Computed values

the gas-phase dissociative electron attachment e⁻ + RuH(hfac)(CO)2 → Ru(hfac)(CO)2 + H⁻, hfac: hexafluoroacetylacetonato; B2GP-PLYP-D3(BJ)//ωB97X-D3(BJ) (remark: not checked against measurements); thermochemical threshold energy at 0 K: 2.35 eV
zinc-blende ZnS(110) at 1 ML H2S (one per top Zn), a third of it split into SH and H, surface Zn atom (bonded to 3 S, and to Cl of the adsorbate; 2.1 Å below the adsorbate-free surface's top heavy atom) beside reacted HfCl4 (turned into Cl4H2HfS (with H2S from the slab, on S and Zn)), θ = 0.82 nm⁻²; r2SCAN ΔSCF on r2SCAN+rVV10 geometries (remark: its lab check passed, but had no case like this; the surface is metastable, as it has a lower form; other products may be lower); core-level Zn 2p3/2 binding-energy shift (relative to the substrate's own line): 0.05 eV; initial-state part of the Zn 2p3/2 shift (relative to the substrate's own line): -0.15 eV; final-state (screening) part of the Zn 2p3/2 shift (relative to the substrate's own line): 0.20 eV
amorphous In-Ga mixed oxide with a molar In-to-Ga ratio of 1:5, O atom (bonded to 3 Ga; 3.39 Å from the defect) at interstitial H (charge +1; as a hydroxyl; nearest metals Ga at 2.4 Å, Ga at 2.5 Å, Ga at 2.6 Å, Ga at 2.8 Å and Ga at 3.1 Å); r2SCAN (remark: such values missed their lab check; a learned potential made the glass; includes a lasting rearrangement of the glass); quadrupole coupling C_Q of ¹⁷O: 4.78 MHz; field-gradient asymmetry η: 0.09
amorphous In-Ga mixed oxide with a molar In-to-Ga ratio of 3:1, O atom (bonded to 1 In and 2 Ga at 1.88 to 2.11 Å), pristine structure from quench run 6; HSE06 on r2SCAN geometries (remark: such values missed their lab check; a learned potential made the glass); quadrupole coupling C_Q of ¹⁷O: 3.07 MHz
gaseous Hf(NMe2)3(OEt), name: tris(dimethylamido)(ethoxo)hafnium; G0W0@ωB97X-D3(BJ)//ωB97X-D3(BJ) (remark: not checked against measurements); binding energy of occupied level 13 (counted from the highest, with levels of like energy grouped): 15.8 eV; binding energy of occupied level 14 (counted from the highest, with levels of like energy grouped): 19.6 eV; binding energy of occupied level 15 (counted from the highest, with levels of like energy grouped): 20.0 eV; binding energy of occupied level 16 (counted from the highest, with levels of like energy grouped): 22.6 eV; binding energy of occupied level 17 (counted from the highest, with levels of like energy grouped): 23.6 eV; binding energy of occupied level 18 (counted from the highest, with levels of like energy grouped): 26.8 eV
Si substituting for Hf paired with an O vacancy at the 180° domain wall on (100) in polar orthorhombic (Pca2₁) HfO2, tetragonal order reversed, polar layers in registry, q = 0 e, defect sites (0, 0, 0) and (0.25, -0.25, 0.25) referred to the non-polar parent cell, O site with CN = 3, 1 defect / 51 Å² of wall, O-through-cation-plane wall motion; LDA on r2SCAN+rVV10 geometries (remark: not checked against measurements; the defect partly reverses its neighbours; a well on the path isn't counted); highest overall climb for the wall to pass the defect (easier direction): 0.851 eV; highest overall climb for the wall to pass the defect (harder direction): 1.265 eV
the product complex of the gas-phase silylation Co(CH2CHCH2)(CO)3 + SiHCl3 → Co(SiCl3)(CO)3 + CH3CHCH2, singlet; ωB97M-V//ωB97X-D3(BJ) (remark: not checked against measurements); enthalpy at 298 K relative to the separated reactants: -87.9 kJ/mol
tetragonal (P42/nmc) HfO2 with Al on 6.25% of the cation sites and Ta on 6.25% of the cation sites, clamped to the polar phase's (001) plane at -2% biaxial strain, in its own lowest orientation, one quasi-random Hf28Al2Ta2O64 cell; HSE06 on r2SCAN+rVV10 geometries (remark: not checked against measurements; the tetragonal cell is distorted, and is tetragonal only on average); highest filled level relative to the polar Pca21 film's (aligned at the anions): -0.16 eV; lowest empty level relative to the polar Pca21 film's (aligned at the anions): -0.09 eV
the gas-phase reaction NiCl2(thf) → NiCl2 + THF, thf: tetrahydrofuran; a collision-limit estimate on CCSD(T)//PBE0-D3(BJ) (remark: not checked against measurements; the program warned about an electronic state); log10 of an upper bound on the high-pressure rate constant in s⁻¹ (200 °C): 5.1; log10 of an upper bound on the high-pressure rate constant in s⁻¹ (300 °C): 7.2; log10 of an upper bound on the high-pressure rate constant in s⁻¹ (400 °C): 8.7
amorphous In-Ga oxide (In:Ga = 2:1), hydroxyl's O at interstitial H (charge -1; with two electrons trapped on metals); LAK on r2SCAN geometries (remark: such values missed their lab check; a learned potential made the glass; most sites may ionize in a larger cell; some sites aren't minima in HSE06; some sites include a lasting rearrangement of the glass; most sites are probably less stable than at charge +1); size of the quadrupole coupling C_Q of ¹⁷O (mean over the 14 sites where it's bonded to 3 In): 5.24 MHz; size of the quadrupole coupling C_Q of ¹⁷O (mean over the 4 sites where it's bonded to 1 In and 1 Ga): 6.02 MHz
HfSiO4 (space group I41/amd), Ti on Hf's site, charge +1, spin 1/2, about C1 symmetry, nucleus: Si with 4 O at 1.61 to 1.67 Å, 1.67 Å from the atom with the most spin; HSE06 (remark: the isotropic part lacks core polarization); principal ²⁹Si hyperfine value (smallest in size): 22.7 MHz; principal ²⁹Si hyperfine value (middle in size): 24.7 MHz; principal ²⁹Si hyperfine value (largest in size): 25.6 MHz
amorphous InGaZnO_x (In/Ga/Zn molar ratio 1/1/4), Zn atom (bonded to 4 O; 1.89 Å from the defect) at an O vacancy (charge +2; the missing O was bonded to 4 Zn; nearest metals Zn at 1.9 Å, Zn at 2.0 Å, Zn at 2.2 Å, Zn at 2.5 Å and Zn at 3.4 Å); r2SCAN (remark: such values missed their lab check; a learned potential made the glass; includes a lasting rearrangement of the glass); quadrupole coupling C_Q of ⁶⁷Zn: -20.1 MHz; field-gradient asymmetry η: 0.31